DFT results

Crystal & Symmetry & Case & Theory & Remark & Result & experiment \\
\hline
Mg3CdS4 & Cmmm & - & r2SCAN+rVV10 & - & formation energy -1.45 eV per atom & - \\
CdZr(AsO4)2 & C2/m & - & r2SCAN & - & formation energy -1.96 eV per atom & - \\
Sc$_{4}$O & P2/m, monoclinic & (102) facet & r2SCAN & on (102), next to Sc & energy of H2's fragments side by side in r2SCAN -1.99 eV & - \\
InGe2Sb & I-42d & - & PBEsol & - & bulk modulus 49 GPa & - \\
brookite (titanium dioxide) & - & - & r2SCAN & - & electronic permittivity by r2SCAN 6.37 & TiO2 (rutile, P42/mnm): electronic permittivity = 7.37 (weighted mean over directions) \\
SrNdAlO4 & I4mm & (110) surface & r2SCAN+rVV10 & 4f levels left out & semilocal electron affinity 2.53 eV; semilocal ionisation energy 6.23 eV & - \\
RbC$_{4}$N$_{5}$ & P2$_{1}$/c, monoclinic & - & r2SCAN & - & density 1.96 g/cm³; energy above competing phases 294 meV/atom; cohesive energy 5.37 eV/atom & - \\
YCu$_{4}$Ga & Cmmm, orthorhombic & (130) facet & r2SCAN & - & surface energy 1.57 J/m² & - \\
Hf2TaC2 & C2/c & (11-1) surface & r2SCAN & - & surface energy 2.52 J/m² & - \\
LaZrTa$_{3}$O$_{11}$ & P6$_{3}$22, hexagonal & - & r2SCAN+rVV10 & - & computed band gap 4.23 eV & - \\
Zn$_{2}$SnSiN$_{4}$ & Pmn2$_{1}$, orthorhombic & - & r2SCAN & - & magnetic moment 0.00 μB per atom & - \\
Rb$_{2}$Tl$_{2}$V$_{2}$O$_{7}$ & P$\bar{3}$m1, trigonal & - & r2SCAN+U & - & shear modulus 19 GPa; Young's modulus 47 GPa & - \\
UCl4F & I4/m & (210) surface & r2SCAN+rVV10 & - & surface energy 0.11 J/m² & - \\
ordered In$_{0.75}$Al$_{0.25}$N & Cm, monoclinic & (010) facet & r2SCAN & - & surface energy 1.54 J/m² & - \\
strontium ferromolybdate & I4/m, tetragonal & - & r2SCAN+U & - & computed band gap 0.00 eV & band gap = 0 eV (tetragonal double perovskite, metallic, no gap) \\
SrMgPt & Pnma, orthorhombic & (101) facet & BEEF-vdW, on RPBE's structures & - & adsorption energy of H by BEEF-vdW -0.32 eV; adsorption energy of CO by BEEF-vdW -1.01 eV; adsorption energy of H less that of CO by BEEF-vdW 0.69 eV & - \\
Pd$_{5}$AlP & P4/mmm, tetragonal & (110) facet & r2SCAN & - & surface energy 1.72 J/m² & - \\
YPdSn & P$\bar{6}$2m, hexagonal & - & r2SCAN & - & energy of the cheapest swap of two unlike atoms 1.42 eV & - \\
Mn2Fe3Al4 & P-3m1 & - & r2SCAN & - & magnetic moment 1.49 μB per atom & - \\
MgCdSn$_{2}$P$_{4}$ & I$\bar{4}$, tetragonal & - & r2SCAN & - & bulk modulus 64 GPa & - \\
RbLa$_{2}$Se$_{3}$ & P6$_{3}$/mmc, hexagonal & - & r2SCAN & - & shear modulus 23 GPa; Young's modulus 59 GPa & - \\
Ta5Mo11 & Pm & (10-1) surface & the study of adsorption in HSE06 (starting from r2SCAN's structures) & on one of two sides that nearly tie & adsorption energy of H by HSE06 -1.039 eV & - \\
TiP-type zirconium monoarsenide & - & - & r2SCAN+rVV10 & - & density 6.79 g/cm³; energy above competing phases -210 meV/atom; cohesive energy 5.87 eV/atom; states at Fermi level 0.33 per eV per atom & - \\
Ni$_{5}$Cu$_{4}$ & I4/mmm, tetragonal & - & r2SCAN & the magnetic order is undecided & largest atomic moment 0.57 μB; magnetisation 0.31 T; size of the spin polarisation at Fermi level 65 %; lead of parallel spins over the best other order 1 meV per magnetic atom & - \\